Simulation summary

A (001)-oriented surface of Ca3AgSi3 in #44 was studied in DFT-r2SCAN, where its adsorption energy of whole NH3 in r2SCAN equals -0.71 eV.
A (001)-oriented surface of TaW3B4 in #44 was studied in DFT-r2SCAN, where its adsorption energy of whole NH3 in r2SCAN equals -1.22 eV.
Within DFT-r2SCAN, a (120)-oriented surface of orthorhombic zinc tin nitride in #33 is found to have an adsorption energy of whole NH3 in r2SCAN of -1.39 eV.
A (112)-oriented surface of D022 HfGa3 in #139 was studied in DFT-r2SCAN, where its adsorption energy of whole NH3 in r2SCAN equals -1.05 eV.
A (10-10)-oriented surface of Sc4As3Se in #187 was studied in DFT-r2SCAN, where its adsorption energy of whole NH3 in r2SCAN equals -1.24 eV.
The (101) surface of TiNi14Si in P4/mmm was studied in DFT-r2SCAN, where its adsorption energy of whole NH3 in r2SCAN equals -1.30 eV.
A (20-1)-oriented surface of ThCN in #12 was studied in DFT-r2SCAN, where its adsorption energy of whole NH3 in r2SCAN equals -0.76 eV.
A (110)-oriented surface of BaTi6O12 in #87 was studied in DFT-r2SCAN, where its adsorption energy of whole NH3 in r2SCAN equals -0.83 eV.
Within DFT-r2SCAN, a (100)-oriented surface of HfTa3C4 in #221 is found to have an adsorption energy of whole NH3 in r2SCAN of -0.93 eV.
A (100)-oriented surface of Th4Ge3Bi in #139 was studied in DFT-r2SCAN, where its adsorption energy of whole NH3 in r2SCAN equals -1.08 eV.
The (010) surface of UHf3C4 in Cmmm was studied in DFT-r2SCAN, where its adsorption energy of whole NH3 in r2SCAN equals -1.00 eV.
A (100)-oriented surface of Ba4As2Te in #122 was studied in DFT-r2SCAN, where its adsorption energy of whole NH3 in r2SCAN equals -0.74 eV.